GeSb2SeTe3 (R3m, #160), nanosheet, 1 layer; LDA+SOC (remark: doubtful); work function: 4.70 eV
WS2, V substituting for W in a sheet, 25% V; DFT-PBEsol; work function: 5.76 eV